| Crystal | System | Method | Remark | 0 K thermochemical threshold energy [eV] |
|---|---|---|---|---|
| the gas-phase ion-pair formation e⁻ + MoCp2Me → MoCp2⁺ + CH3⁻ + e⁻ | - | PBE0-D3(BJ)//ωB97X-D3(BJ) | not checked against measurements | 7.61 |
| gas-phase dissociative electron attachment e⁻ + CuCl(py) → Cu(py) + Cl⁻ | py: pyridine | B2GP-PLYP-D3(BJ)//ωB97X-D3(BJ) | not checked against measurements | 1.55 |
| reaction IrI4(g) + e⁻ → IrI3⁺(g) + I(g) + 2e⁻ | - | B2GP-PLYP-D3(BJ)//ωB97X-D3(BJ) | not checked against measurements; includes a large, rough spin-orbit shift; a ground state's spin is unsure | 10.07 |
| dissociative electron ionisation of an isolated MoOBr3 molecule giving neutral MoBr3, O⁺ and 2 outgoing electrons | - | PBE0-D3(BJ)//ωB97X-D3(BJ) | not checked against measurements | 19.70 |
| the gas-phase dissociative electron attachment e⁻ + MoO2Cl(NH2) → MoOCl(NH2)⁻ + O | - | B2GP-PLYP-D3(BJ)//ωB97X-D3(BJ) | not checked against measurements | 5.26 |
| the gas-phase dissociative electron attachment e⁻ + C(OH) → C⁻ + OH | - | ωB97M-V//ωB97X-D3(BJ) | not checked against measurements | 4.26 |
| the gas-phase ion-pair formation e⁻ + Al(NH2)3 → Al(NH2)2⁺ + NH2⁻ + e⁻ | - | r2SCAN-D4//ωB97X-D3(BJ) | not checked against measurements | 10.56 |
| gas-phase dissociative ionization e⁻ + Mo(NtBu)2(OH)2 → Mo(NtBu)(OH)2 + NtBu⁺ (rearranged) + 2 e⁻ | - | PBE0-D3(BJ)//ωB97X-D3(BJ) | not checked against measurements; a ground state's spin is unsure | 10.54 |
| gas-phase dissociative electron attachment e⁻ + SiMe2(iBu) → SiMe(iBu)⁻ + CH3 | - | r2SCAN-D4//ωB97X-D3(BJ) | not checked against measurements | 2.03 |
| dissociative electron ionisation of an isolated SiHFCl molecule giving neutral SiHF, Cl⁺ and 2 outgoing electrons | - | PBE0-D3(BJ)//ωB97X-D3(BJ) | not checked against measurements | 16.54 |
| the gas-phase dissociative ionization e⁻ + NMe2 → MeN=CH2 + H⁺ + 2 e⁻ | parent molecule: dimethylaminyl radical | B2GP-PLYP-D3(BJ)//ωB97X-D3(BJ) | not checked against measurements | 14.97 |
| the gas-phase ion-pair formation e⁻ + CHF2CHF2 → CHF2CHF⁺ + F⁻ + e⁻ | parent molecule: 1,1,2,2-tetrafluoroethane | CCSD(T)//ωB97X-D3(BJ) | not checked against measurements | 11.01 |
| the gas-phase dissociative ionization e⁻ + AlH2(NEtMe) → AlH(NEtMe)⁺ + H + 2 e⁻ | - | CCSD(T)//ωB97X-D3(BJ) | not checked against measurements | 9.91 |
| gas-phase ion-pair formation e⁻ + Ir(OMe) → Ir⁻ + OCH3⁺ (rearranged) + e⁻ | - | r2SCAN-D4//ωB97X-D3(BJ) | not checked against measurements | 8.82 |
| gas-phase ion-pair formation e⁻ + ZnCl(OtBu) → Zn(OtBu)⁺ + Cl⁻ + e⁻ | - | r2SCAN-D4//ωB97X-D3(BJ) | not checked against measurements | 8.91 |
| SiH3⁻ production from Si2H6 by gas-phase dissociative attachment (neutral fragment SiH3) | - | ωB97M-V//ωB97X-D3(BJ) | not checked against measurements | 1.84 |